First-principles data

1. GeZrO$_3$ (No. 221): MACE-MPA-0 (machine-learned potential) atomic volume 14.3 Å^3/atom